Simulation summary

HSE06 on r2SCAN+rVV10 geometries gives Ga-doped wurtzite Al0.75Sc0.25N with Ga on 16.7% of cation sites (stress-free, one quasi-random Al28Sc12Ga8N48 cell, lowest unconstrained path found for polarization reversal in 48 formula units) a calculated E_gap (at the transition state) of 4.1 eV. DFT-PBEsol gives Mg-doped wurtzite ZnO with Mg on 50% of cation sites ((0001) film at +3% biaxial strain, one quasi-random Zn24Mg24O48 cell) (remark: the same calculation in HSE06 missed its lab check) a calculated E_gap (counting any defect levels) of 1.8 eV. DFT-PBEsol gives tetragonal P42/nmc HfO2 with Si and Sn substituting 3.12% and 3.12% of the cations, respectively (stress-free, one quasi-random Hf30SiSnO64 cell) (remark: not checked against measurements; the tetragonal cell is distorted, and is tetragonal only on average) a calculated E_gap (counting any defect levels) of 4.0 eV. HSE06 on r2SCAN+rVV10 geometries gives wurtzite Al0.67Sc0.33N with Zn on 18.8% of the cation sites and compensating vacancies on 6.25% of the N sites (stress-free, one quasi-random Al23Sc16Zn9N45 cell, uniform polarization reversal through the layered hexagonal structure) a calculated E_gap (at the transition state) of 1.8 eV. r2SCAN+rVV10 predicts that polar orthorhombic (Pca21) ZrO2 with Al on 9.38% of the cation sites and V on 9.38% of the cation sites (stress-free, one quasi-random Zr26Al3V3O64 cell) (remark: not checked against measurements; the polar phase is strongly distorted) has a calculated E_gap (counting any defect levels) of 2.2 eV. HSE06 on r2SCAN+rVV10 geometries predicts that layered hexagonal (held flat) AlN with Sc on 16.7% of the cation sites (clamped to the wurtzite phase's (0001) plane at +2% biaxial strain, one quasi-random Al40Sc8N48 cell) (remark: this method missed its lab check) has a calculated E_gap (counting any defect levels) of 3.2 eV. HSE06 on r2SCAN+rVV10 geometries predicts that (Y, Al) co-substituted perovskite CaTiO3 (1 Y on Ca sites and 1 Al on Ti sites per 8 formula units) (one quasi-random cell, stress-free, space group P1) (remark: not checked against measurements) has a calculated E_gap of 4.0 eV. rev-vdW-DF2 with spin-orbit coupling gives an antiparallel bilayer of InSe in AbbA BaaB stacking (sites lettered from the bottom, anions in capitals) (remark: not checked against measurements) a calculated E_gap of 1.0 eV. DFT (LDA) predicts that lanthanum-doped ZrO2 in the polar Pca2_1 phase, La on 6.25% of cation sites with compensating V_O on 1.56% of O sites ((111) film at 0% biaxial strain, one quasi-random Zr30La2O63 cell) (remark: not checked against measurements) has a calculated E_gap (counting any defect levels) of 3.4 eV. DFT-HSE06 gives monoclinic (P21/c) ZrO2 where Ga occupies 6.25% of the cation sites and F occupies 3.12% of the anion sites (stress-free, one quasi-random Zr30Ga2O62F2 cell) (remark: not checked against measurements) a calculated E_gap (counting any defect levels) of 5.3 eV. DFT-PBEsol predicts that polar orthorhombic (Pca21) Hf0.5Zr0.5O2 with Ti on 12.5% of the cation sites ((001) film at +2% biaxial strain, one quasi-random Hf14Zr14Ti4O64 cell) (remark: not checked against measurements) has a calculated E_gap (counting any defect levels) of 3.0 eV. DFT-r2SCAN predicts that Y-doped monoclinic ZrO2 (P21/c) with Y on 6.25% of cation sites and charge-compensating vacancies on 1.56% of O sites (clamped to the polar phase's (001) plane at -2% biaxial strain, in its own lowest orientation, one quasi-random Zr30Y2O63 cell) (remark: not checked against measurements) has a calculated E_gap (counting any defect levels) of 4.1 eV. HSE06 on r2SCAN+rVV10 geometries predicts that layered hexagonal (held flat) AlN with Mg on 25% of the cation sites and Ta on 12.5% of the cation sites (clamped to the wurtzite phase's (0001) plane at 0% biaxial strain, one quasi-random Al30Mg12Ta6N48 cell) (remark: this method missed its lab check) has a calculated E_gap (counting any defect levels) of 1.6 eV. r2SCAN+rVV10 gives monolayer WSe2 on bilayer MoSe2 with the bottom-to-top stacking sequence AbA BaB AcA (sites lettered from the bottom, anions in capitals, strained to a common lattice) (remark: not checked against measurements) a calculated E_gap of 1.2 eV. DFT (LDA) gives a rutile cell of 12 TiO2 formula units with 1 Ti replaced with Ba and 1 O atom removed (lowest arrangement found, stress-free, space group P1) (remark: not checked against measurements; the rutile cell is probably only metastable; the rutile cell is partly reconstructed; the rutile cell can't hold a distortion that may lower it) a calculated E_gap of 2.2 eV. r2SCAN+rVV10 gives HfO2 in the orthorhombic Pbcn structure with 12.5% Ga and 12.5% Nb substitution on the cation sublattice (stress-free, one quasi-random Hf24Ga4Nb4O64 cell) (remark: not checked against measurements) a calculated E_gap (counting any defect levels) of 3.7 eV.